Calculated properties

[PBEsol+DMFT] WRh in P4/mmm: largest screened d-shell local moment in the paramagnetic phase = 0.047 μB, maximum instantaneous local moment of a d shell = 1.266 μB, quasi-particle mass in units of the bare band mass = 1.043
[PBEsol+DMFT] trigonal SrRuCoO6 in P312, #149: largest screened d-shell local moment in the paramagnetic phase = 0.845 μB, maximum instantaneous local moment of a d shell = 1.833 μB
[PBEsol+DMFT] monoclinic MoGaO3 in C2/c, #15 (remark: not the ground state): largest screened d-shell local moment in the paramagnetic phase = 2.788 μB, maximum instantaneous local moment of a d shell = 2.943 μB
[PBEsol+DMFT] tetragonal MnCo2PtNi4 in P-4m2, #115: largest screened d-shell local moment in the paramagnetic phase = 3.117 μB, maximum instantaneous local moment of a d shell = 3.396 μB
[PBEsol+DMFT] rhombohedral Ni2ZrSnO6 in R3, #146 (remark: not the ground state): largest screened d-shell local moment in the paramagnetic phase = 1.882 μB, maximum instantaneous local moment of a d shell = 1.918 μB
[PBEsol+DMFT] rhombohedral Mn2Cr3AlSe8 in R-3m, #166, Se-site S (S(Se)) (next to 3 Cr and 1 Mn), 1-in-16 replacement: largest screened d-shell local moment in the paramagnetic phase = 4.784 μB, maximum instantaneous local moment of a d shell = 4.808 μB
[PBEsol+DMFT] hexagonal LaCo2 (11-20) in P6/mmm, #191, d_slab = 9.7 Å: largest screened d-shell local moment in the paramagnetic phase = 0.930 μB, maximum instantaneous local moment of a d shell = 1.612 μB, quasi-particle mass in units of the bare band mass = 2.385
[PBEsol+DMFT] rhombohedral RuNi2Cu in R3m, #160: largest screened d-shell local moment in the paramagnetic phase = 0.282 μB, maximum instantaneous local moment of a d shell = 1.555 μB, quasi-particle mass in units of the bare band mass = 1.784
[PBEsol+DMFT] Ru3Ir2Co in P-3m1, (10-10) surface, 4.6 Å film: largest screened d-shell local moment in the paramagnetic phase = 0.908 μB, maximum instantaneous local moment of a d shell = 1.692 μB, quasi-particle mass in units of the bare band mass = 1.606
[PBEsol+DMFT] K2NiF4-type Sr2VO4, vanadium-site Co (Co(V)), 1-in-5 replacement: largest screened d-shell local moment in the paramagnetic phase = 2.720 μB, maximum instantaneous local moment of a d shell = 2.776 μB
[PBEsol+DMFT] dolomite-type CaCoC2O6, O-site S (S(O)), 1-in-24 replacement: largest screened d-shell local moment in the paramagnetic phase = 2.908 μB, maximum instantaneous local moment of a d shell = 2.926 μB
[PBEsol+DMFT] Ag2Cr2O7 in C2/m: largest screened d-shell local moment in the paramagnetic phase = 0.000 μB, maximum instantaneous local moment of a d shell = 1.703 μB
[PBEsol+DMFT] tetragonal Cu4O3 in I41/amd, #141, Cu-site Be (Be(Cu)) (4-fold site), 6.25% Be doping: largest screened d-shell local moment in the paramagnetic phase = 0.855 μB, maximum instantaneous local moment of a d shell = 0.952 μB
[PBEsol+DMFT] CrB-type nickel monoboride: largest screened d-shell local moment in the paramagnetic phase = 0.000 μB, maximum instantaneous local moment of a d shell = 1.054 μB
[PBEsol+DMFT] cubic ScFe4Ga in F-43m, #216, Sc-site W (W(Sc)), 1-in-4 replacement: largest screened d-shell local moment in the paramagnetic phase = 1.463 μB, maximum instantaneous local moment of a d shell = 2.211 μB
[PBEsol+DMFT] orthorhombic ScFeCo2Sb2 in Pmn21, #31, Fe-site Ru (Ru(Fe)), 1-in-4 replacement: largest screened d-shell local moment in the paramagnetic phase = 2.584 μB, maximum instantaneous local moment of a d shell = 2.783 μB